Calculated properties

Tl₂Ca₂O₅ (thallium calcium oxide) in Cmcm
functional: r²SCAN
calculated bandgap: 1.37 eV

Li5Al10Nb3V2N20 in P21
functional: r²SCAN
formation energy: -1.32 eV per atom

BeW6O12 in R3, temperature: 300
functional: Boltzmann equation in r²SCAN
isotropic average of the lattice thermal conductivity tensor at 300 K (Boltzmann transport, r2SCAN meta-GGA): 17.72 W m-1 K-1
lattice thermal conductivity along the least conductive direction at 300 K (BTE, r2SCAN): 16.85 W m-1 K-1
anisotropy factor κ_lat(max)/κ_lat(min) at T = 300 K from the BTE with the r2SCAN meta-GGA: 1.15
average phonon broadening relative to mode frequency at 300 K from the BTE with the r2SCAN functional: 0.92 %
off-diagonal fraction κOD/κL at 300 K (BTE, r2SCAN): 0.96 %

O₆SiTa₂ in P4₂/mnm
functional: r²SCAN
electronic part of the relative permittivity at the r²SCAN level: 7.04

GeSi₂ in R3̄
functional: HSE06+D3
mean atomic volume: 19.8 A^3/atom

divanadium carbide in Pnma
functional: r²SCAN
shear modulus: 133 GPa
tensile modulus: 339 GPa

In₃S₄ (indium sulfide) in P3m1
functional: r²SCAN with the coupling to phonons
electronic heat capacity coefficient γel (r2SCAN functional): 4.69 mJ/(mol K²)

Ba₃BiC₃H₃TeIF₆ in P3, spin-unpolarized
functional: rev-vdW-DF2
formation energy: -2.09 eV per atom

Hf₂BeSi (hafnium beryllium silicide) in Amm2
functional: r²SCAN
bulk elastic modulus: 148 GPa

Be₂ClF₇ in Ama2
functional: HSE
calculated bandgap: 5.71 eV

vanadium monoxide in P6₃/mmc
functional: HSEsol
maximum local magnetic moment: 2.04 μ_B
net magnetization: 0.00 T

SrPt intermetallic in P6₃/mmc
functional: HSE
calculated bandgap: 0.00 eV

LiIn₃Se₄ (lithium indium selenide) in Pm3̄m
functional: linear response in r²SCAN
λe-ph: 0.54

Sc₆WO₁₂ (scandium tungsten oxide) in R3̄
functional: r²SCAN, of the electrons alone, at long wavelengths
birefringence magnitude: 0.050
optical refractive index: 2.194

TlAgS (thallium silver sulfide) in Pnma
functional: r²SCAN
density: 7.84 g/cm^3
ΔE vs. competing phases: 13 meV per atom
E_coh: 2.92 eV per atom

CoTaO₄ (cobalt tantalum oxide) in I4₁md, spin-unpolarized
functional: r²SCAN+U
mean atomic volume: 10.3 A^3/atom

PbBe₁₅O₁₆ (lead beryllium oxide) in P3, temperature: 300
functional: r²SCAN
lattice thermal conductivity κL in the c direction at 300 K from the phonon BTE with the r2SCAN functional: 5.17 W m-1 K-1

CNb₂Si in P6₃/mmc
functional: r²SCAN
magnetic moment per atom: 0.00 μB per atom

O₁₆Pb₂Te₇ in C2
functional: HSE
formation energy: -0.94 eV per atom

ZrNb3Ge2 in I4mm
functional: GGA-PBEsol
bulk elastic modulus: 169 GPa

Cs₂BeTiO₄ (cesium beryllium titanium oxide) in F4̄3m
functional: a fit to the RPA's screening (on r²SCAN's bands)
range-separation parameter of the model dielectric function: 1.36 Å⁻¹

Ba₂O₆TeZr in Fm3̄m
functional: r²SCAN
mean atomic volume: 15.5 A^3/atom

Al₂AsIr₂O₆SbSr₄ in Pc
functional: r²SCAN
formation energy: -2.38 eV per atom

LiBTe2 in I-42d
functional: r²SCAN+rVV10
calculated Eg^dir: 1.48 eV

ordered Sn₀.₁Ge₀.₅Si₀.₄ in I4̄, temperature: 300
functional: Boltzmann equation in r²SCAN
r²SCAN-calculated mean κph at 300 K: 39.1 W m-1 K-1
lattice thermal conductivity along the least conductive direction at 300 K (BTE, r2SCAN): 38.89 W m-1 K-1
anisotropy factor κ_lat(max)/κ_lat(min) at T = 300 K from the BTE with the r2SCAN meta-GGA: 1.01
average phonon broadening relative to mode frequency at 300 K from the BTE with the r2SCAN functional: 0.26 %
off-diagonal fraction κOD/κL at 300 K (BTE, r2SCAN): 0.26 %

SrZn₂Ga₂N₄ (strontium zinc gallium nitride) in P4/m
functional: r²SCAN with the gap of HSE06, with independent particles
imaginary part of the film's refractive index at 193 nm: 1.29
n_film(193 nm): 2.64

La₃MoC₃ (lanthanum molybdenum carbide) in P6₃/m
functional: r²SCAN
density: 6.04 g/cm^3
ΔE vs. competing phases: 51 meV per atom
E_coh: 5.98 eV per atom
DOS(EF): 0.16 per eV per atom

LaMnAsO6 in P312, temperature: 300
functional: Boltzmann equation in r²SCAN
remark: without scattering by spins
isotropic average of the lattice thermal conductivity tensor at 300 K (Boltzmann transport, r2SCAN meta-GGA): 9.79 W m-1 K-1
lattice thermal conductivity along the least conductive direction at 300 K (BTE, r2SCAN): 7.64 W m-1 K-1
anisotropy factor κ_lat(max)/κ_lat(min) at T = 300 K from the BTE with the r2SCAN meta-GGA: 1.42

SrPbDyTaO6 in P21/c
functional: HSE
remark: 4f levels left out
calculated bandgap: 4.82 eV

ordered K₀.₇₅Li₀.₂₅Si in P2₁/c
functional: HSE
calculated Eg^dir: 2.00 eV

nickel stannate in R3̄
functional: HSE
calculated bandgap: 3.37 eV

UFeC₂ (uranium iron carbide) in P4/nmm, spin-unpolarized
functional: r²SCAN
density: 12.14 g/cm^3
E_coh: 6.41 eV per atom
DOS(EF): 0.556 per eV per atom
lab value: UFeC2 (tetragonal, P4/nmm): density 11.52 g/cm³ (X-ray)